Simulation summary

Compound, Method, Remark, Result
tetragonal TaP(101) deposited on cubic InAs(110), r²SCAN+rVV10 with HSE06 band edges, this method failed a lab check: a barrier's change between two metals on one substrate, n-SBH -0.33 eV; p-SBH 0.62 eV
Pd(001) on LaScO3(001) (orthorhombic perovskite structure), r²SCAN+rVV10 with HSE06 band edges, -, n-SBH 3.05 eV
amorphous Zr0.7Sc0.3O1.85 on 4H-SiC, r²SCAN with hybrid band edges, a learned potential made the glass; this method failed a lab check: barrier for electrons, conduction band offset (insulator relative to the semiconductor) 0.337 eV
VRh3 on N-terminated diamond(110), r²SCAN with HSE06 band edges, this method failed its lab check, n-SBH 2.08 eV; p-SBH 3.21 eV
NiSb2/3C-SiC(100), r²SCAN with HSE06 band edges, this method failed its lab check, n-SBH 0.35 eV; p-SBH 1.87 eV
Ni(001) on an YTaO4(010) (M′-fergusonite structure) substrate, r²SCAN+rVV10 with HSE06 band edges, -, n-SBH 1.22 eV
NiSb/H-terminated diamond(100), r²SCAN with HSE06 band edges, this method failed its lab check, n-SBH 4.89 eV; p-SBH 0.41 eV
"Cr3Si/Si(110), with interfacial Ge", r²SCAN with HSE06 band edges, this method failed its lab check, n-SBH 0.42 eV; p-SBH 0.70 eV
VN on Ge(111), r²SCAN with HSE06 band edges, this method failed its lab check, n-SBH 0.70 eV; p-SBH -0.04 eV
Pm-3m YPd3(110) on Pnma YScO3(001), r²SCAN+rVV10 with HSE06 band edges, this method failed a lab check: a barrier's change between two metals on one substrate, n-SBH 2.92 eV; p-SBH 3.38 eV
Nb2AlC/diamond(100), r²SCAN with HSE06 band edges, this method failed its lab check, n-SBH 3.86 eV; p-SBH 1.43 eV
Pb(111) on CaO(110) (rock salt structure), r²SCAN+rVV10 with HSE06 band edges, -, n-SBH 1.90 eV